amorphous InGaZnO4 (cooled at 3 K/ps), Ga atom (bonded to 4 O; 3.62 Å from the defect) at an O vacancy holding one H (charge +1; as H on metal; the missing O was bonded to 3 In; nearest metals In at 1.9 Å, In at 2.2 Å, In at 2.3 Å, Ga at 2.9 Å and Ga at 3.5 Å) by r2SCAN meta-GGA (remark: not checked against measurements; a learned potential made the glass; without the cell's charged background, about 0.2 eV higher per unit of positive charge; with the core hole its sign may differ) => initial-state Ga 1s binding-energy shift (relative to its element's mean in the defect-free film) -0.28 eV, initial-state Ga 1s binding-energy shift (relative to the same atom without the defect) 0.12 eV